Q: What does PBEsol give for O on an interstitial site at the 90° (edge) 1/2⟨110⟩ dislocation in Rh (#225) (Burgers vector 1/2⟨110⟩, line along ⟨112⟩, glide plane (111), one defect per 9.3 Å of line)?
A: The nearest-neighbor distance of O at the dislocation core is 1.95 Å, the Löwdin Q(O), core site is -0.57 e, the lowest-energy site to core center distance is 3.3 Å and the excess Voronoi volume of the lowest-energy site, evaluated in the undecorated dislocation core is 4.8 %.

Task: estimate the r2SCAN result for interstitial O at the P core of the Lomer edge dislocation in GaP (F-43m) (Burgers vector 1/2⟨110⟩, line along ⟨110⟩, glide plane (001), core structure: 5/7 ring, one defect per 15.4 Å of line) (remark: the crystal between the cell's cores is strongly sheared).
Answer: nearest-neighbor distance of O in bulk, q = 0 1.57 Å, Lowdin charge of O, bulk defect in charge state 0 -0.74 e and relaxation volume in the bulk, charge state 0 12.5 Å^3

Task: estimate the r2SCAN result for O interstitial at the perfect 60° dislocation in Si (#227) (Burgers vector 1/2⟨110⟩, line along ⟨110⟩, glide plane (111), core structure: glide set, with a 5/7 ring and its core atoms paired along the line, one defect per 15.4 Å of line).
Answer: shortest bond length of O at the dislocation core in the 0 charge state 1.65 Å, Löwdin charge on O at the dislocation core in charge state 0 -0.79 e, distance of the lowest-energy site from the dislocation core centre, charge state 0 3.1 Å and ΔV/V (Voronoi) of its most favorable site in the clean core (q = 0) 7.3 %

Task: estimate the r2SCAN result for O substituting for N at a mixed (a+c) threading dislocation in GaN (#186) (Burgers vector 1/3⟨11-23⟩, line along [0001], glide plane (1-100), lowest core structure found, one defect per 10.4 Å of line).
Answer: shortest bond length of O at the dislocation core in the +1 charge state 1.85 Å, Löwdin charge on O at the dislocation core in charge state +1 -0.71 e, distance of the lowest-energy site from the dislocation core centre, charge state +1 4.5 Å and ΔV/V (Voronoi) of its most favorable site in the clean core (q = +1) 3.2 %